Calculated properties

r²SCAN+rVV10 run on Cm2Se2S (space group Cmcm) finished: heat of formation = -2.1 eV per atom
r2SCAN meta-GGA run on Au1 C2 In1 Sc4 (space group P-6m2) finished: total spin magnetization with SOC = 0.55 μB per formula unit
r²SCAN+U run on Ba1 Co1 O6 Pu1 (space group P-31c) finished: computed minimum direct band gap = 1.41 eV, computed Eg (with SOC) = 0.94 eV
r2SCAN meta-GGA run on Cd5 Li1 Zr2 (space group I4/mmm) finished: volume = 20 Å3/atom